DFT results

Task: estimate the HISS+SOC result for a sheet of CaThI₆ [C2/m] (3L).
Answer: theoretical minimum direct band gap 3.731 eV